First-principles data

gaseous PH(NMe2), name: (dimethylamido)hydridophosphorus / binary-encounter-Bethe (BEB) theory on G0W0 levels//ωB97X-D3(BJ) (remark: not checked against measurements) / total electron-impact ionization cross section at 8 eV 0.172 Å² / total electron-impact ionization cross section at 10 eV 0.538 Å² / total electron-impact ionization cross section at 12 eV 1.27 Å² / total electron-impact ionization cross section at 15 eV 2.60 Å² / total electron-impact ionization cross section at 20 eV 5.37 Å² / total electron-impact ionization cross section at 30 eV 9.33 Å²
gaseous Ga(NMe2)2, name: bis(dimethylamido)gallium / binary-encounter-Bethe (BEB) theory on G0W0 levels//ωB97X-D3(BJ) (remark: not checked against measurements) / total electron-impact ionization cross section at 8 eV 0.0739 Å² / total electron-impact ionization cross section at 10 eV 0.882 Å² / total electron-impact ionization cross section at 12 eV 1.85 Å² / total electron-impact ionization cross section at 15 eV 3.81 Å² / total electron-impact ionization cross section at 20 eV 8.31 Å² / total electron-impact ionization cross section at 30 eV 14.7 Å²
gaseous W(CO)4(NMe3), name: tetracarbonyl(trimethylamine)tungsten / binary-encounter-Bethe (BEB) theory on Hartree-Fock orbitals with an ωB97M-V threshold (remark: not checked against measurements) / total electron-impact ionization cross section at 8 eV 0.274 Å² / total electron-impact ionization cross section at 10 eV 1.60 Å² / total electron-impact ionization cross section at 12 eV 2.80 Å² / total electron-impact ionization cross section at 15 eV 4.36 Å² / total electron-impact ionization cross section at 20 eV 8.53 Å² / total electron-impact ionization cross section at 30 eV 16.5 Å²
gaseous TiCl2(NEtMe), name: dichloro(ethylmethylamido)titanium / binary-encounter-Bethe (BEB) theory on Hartree-Fock orbitals with an ωB97M-V threshold (remark: not checked against measurements; its ionization threshold is unsure) / total electron-impact ionization cross section at 8 eV 0.00727 Å² / total electron-impact ionization cross section at 10 eV 0.161 Å²
gaseous Cu(acac)(CNMe), name: (acetylacetonato)(methyl isocyanide)copper / binary-encounter-Bethe (BEB) theory on G0W0 levels//ωB97X-D3(BJ) (remark: not checked against measurements) / total electron-impact ionization cross section at 8 eV 0.0787 Å² / total electron-impact ionization cross section at 10 eV 0.810 Å² / total electron-impact ionization cross section at 12 eV 1.84 Å² / total electron-impact ionization cross section at 15 eV 4.18 Å² / total electron-impact ionization cross section at 20 eV 9.51 Å² / total electron-impact ionization cross section at 30 eV 17.6 Å²
gaseous Ge(NH2)3, name: triamidogermanium / binary-encounter-Bethe (BEB) theory on G0W0 levels//ωB97X-D3(BJ) (remark: not checked against measurements) / total electron-impact ionization cross section at 8 eV 0.0706 Å² / total electron-impact ionization cross section at 10 eV 0.377 Å² / total electron-impact ionization cross section at 12 eV 1.18 Å² / total electron-impact ionization cross section at 15 eV 2.63 Å² / total electron-impact ionization cross section at 20 eV 5.26 Å² / total electron-impact ionization cross section at 30 eV 8.93 Å²
gaseous Co(CO)(NO)(N2), name: carbonyl(dinitrogen)(nitrosyl)cobalt / binary-encounter-Bethe (BEB) theory on Hartree-Fock orbitals with an ωB97M-V threshold (remark: not checked against measurements; its ionization threshold is unsure; spin-contaminated) / total electron-impact ionization cross section at 8 eV 0.0676 Å² / total electron-impact ionization cross section at 10 eV 0.333 Å² / total electron-impact ionization cross section at 12 eV 0.699 Å² / total electron-impact ionization cross section at 15 eV 1.30 Å² / total electron-impact ionization cross section at 20 eV 2.67 Å²
gaseous IrCp(C2H4), name: (cyclopentadienyl)(ethylene)iridium / binary-encounter-Bethe (BEB) theory on G0W0 levels//ωB97X-D3(BJ) (remark: not checked against measurements) / total electron-impact ionization cross section at 8 eV 0.300 Å² / total electron-impact ionization cross section at 10 eV 1.65 Å² / total electron-impact ionization cross section at 12 eV 3.55 Å² / total electron-impact ionization cross section at 15 eV 6.78 Å² / total electron-impact ionization cross section at 20 eV 12.4 Å² / total electron-impact ionization cross section at 30 eV 20.0 Å²
gaseous AlMe(iPr), name: isopropyl(methyl)aluminium / binary-encounter-Bethe (BEB) theory on G0W0 levels//ωB97X-D3(BJ) (remark: not checked against measurements) / total electron-impact ionization cross section at 8 eV 0.181 Å² / total electron-impact ionization cross section at 10 eV 0.709 Å² / total electron-impact ionization cross section at 12 eV 1.41 Å² / total electron-impact ionization cross section at 15 eV 3.35 Å² / total electron-impact ionization cross section at 20 eV 7.24 Å² / total electron-impact ionization cross section at 30 eV 12.4 Å²
gaseous Zr(OMe)2, name: dimethoxozirconium / binary-encounter-Bethe (BEB) theory on G0W0 levels//ωB97X-D3(BJ) (remark: not checked against measurements; a ground state's spin is unsure; spin-contaminated) / total electron-impact ionization cross section at 8 eV 1.15 Å² / total electron-impact ionization cross section at 10 eV 2.14 Å² / total electron-impact ionization cross section at 12 eV 3.21 Å² / total electron-impact ionization cross section at 15 eV 4.94 Å² / total electron-impact ionization cross section at 20 eV 8.07 Å² / total electron-impact ionization cross section at 30 eV 12.2 Å²
gaseous ZrCpMe, name: (cyclopentadienyl)(methyl)zirconium / binary-encounter-Bethe (BEB) theory on G0W0 levels//ωB97X-D3(BJ) (remark: not checked against measurements) / total electron-impact ionization cross section at 8 eV 0.863 Å² / total electron-impact ionization cross section at 10 eV 2.17 Å² / total electron-impact ionization cross section at 12 eV 3.85 Å² / total electron-impact ionization cross section at 15 eV 6.68 Å² / total electron-impact ionization cross section at 20 eV 11.3 Å² / total electron-impact ionization cross section at 30 eV 17.4 Å²
gaseous GaEt2, name: diethylgallium / binary-encounter-Bethe (BEB) theory on G0W0 levels//ωB97X-D3(BJ) (remark: not checked against measurements) / total electron-impact ionization cross section at 8 eV 0.193 Å² / total electron-impact ionization cross section at 10 eV 0.671 Å² / total electron-impact ionization cross section at 12 eV 1.27 Å² / total electron-impact ionization cross section at 15 eV 3.02 Å² / total electron-impact ionization cross section at 20 eV 6.72 Å² / total electron-impact ionization cross section at 30 eV 11.7 Å²